## TmN (Fm-3m)
r2SCAN results
ρ: 11.11 g/cm³
energy above the convex hull of competing phases: -362 meV per atom
experiment: density 10.78 g/cm³ (X-ray density)

## Nb3Co2Si (Fd-3m, No. 227)
r2SCAN results
maximum local magnetic moment: 1.22 μ_B
magnetisation μ0M: 0.32 T
magnitude of the spin polarization at the Fermi level: 22 %
energetic preference for ferromagnetism over the lowest-lying alternative ordering: 10 meV per magnetic atom

## NaZn2InTe4 (I-42m, No. 121)
r2SCAN results
high-frequency dielectric constant ε∞ (r2SCAN): 7.08

## AlW3O8 (P-1, No. 2)
r2SCAN+U results
volume per atom: 10.7 Å3/atom